Computed values

Compound; System; Method; Remark; Result
reaction H₂* + O* → OH* + H* on Ru(0001) precovered with 7.9 O per nm²; periodic surface cell of 1.02 square nanometres; r2SCAN+rVV10//rev-vdW-DF2; the same calculation in rev-vdW-DF2 missed its lab check on clean surfaces' barriers; "activation energy relative to the separately adsorbed reactants 0.75 eV; activation barrier for the back reaction starting from separately adsorbed products 1.00 eV; ΔETS relative to the clean surface (gas-phase reference for both) 0.69 eV"
surface reaction CH₂(ads) + O(ads) → CH(ads) + OH(ads) on Mo(110); -; r2SCAN+rVV10//rev-vdW-DF2; the same calculation in rev-vdW-DF2 missed its lab check; activation energy relative to the separately adsorbed reactants 1.19 eV